Simulation summary

Crystal; Symmetry; System; Functional; Result
Hf₃Nb₂O₁₀; I4/mmm, no. 139; (001) in-plane biaxial strain of +1.2%; r2SCAN; "energy relative to the unstrained cell 5.737 meV/atom; mean in-plane stress, positive in tension 7.506 GPa"
SnGe₅Si₂; P3m1, no. 156; P3m1-type order, 20% pairs of dissimilar atoms; PBEsol; volume 23 Å³ per atom
Ti₄HfCN₄; R3m, no. 160; -; PET-MAD-S 1.6 (machine-learned potential); volume 10 Å³ per atom
In₃NSb₂; P3m1, no. 156; -; PBE; density of states within about 0.2 eV of the Fermi level 0.260 states/eV per atom